First-principles data

* amorphous oxide with a metal composition of In:Ga:Zn = 2:1:1, In atom (bonded to 5 O; to 6 O without the defect; 2.58 Å from the defect) at an O vacancy (charge 0; the missing O was bonded to 2 In and 1 Ga; nearest metals Ga at 1.6 Å, In at 1.9 Å, In at 2.6 Å, Zn at 2.7 Å and Zn at 2.9 Å): DFT (r2SCAN) (remark: such values missed their lab check, which had only other elements; a learned potential made the glass) ¹¹⁵In quadrupole coupling C_Q (eQV_zz/h) -229 MHz, quadrupolar asymmetry 0.88
* intermediate in the aqueous cleavage of the In-O bond of In(OH)2(H2O)-OGa(OH)2(H2O) (a cluster model of an oxide of In, Ga, Zn or Sn, such as IGZO or ITO) by HF, 3 further explicit waters, etchant at 1 mol/L, a path on which the metal first binds the new group; at this point: with the bond whole and a new group other than water on the metal: B3LYP-D4/C-PCM In–O(leaving group) distance 2.195 angstrom, d(In–F) of the new bond 2.072 angstrom, bond angle between the newly attached and departing groups 90 °